DFT results

α-cristobalite SiO2(101) with 4.9 single silanols per nm², reaction Zn-O-H* + SiH3(NiPr2) → Zn-O-SiH3* + HNiPr2 (next cycle's ligand exchange; following O-H* + ZnMe2 → O-ZnMe* + CH4 and then O-ZnMe* + H2O → O-Zn(OH)* + CH4; the grafted Zn is bonded to one O and one OH of the surface), 1.63 nm² cell | rev-vdW-DF2//r²SCAN+rVV10 (remark: r2SCAN+rVV10 missed its lab check on barriers; a barrierless path may exist; a lower path may exist; the reference surface relaxed to a lower form) | activation energy from the adsorbed state 0.46 eV | transition-state energy relative to the separated reactants -0.27 eV | reverse barrier from the adsorbed products 0.68 eV | effective barrier with desorption included (largest climb from any state to a later one along the reaction path) 0.46 eV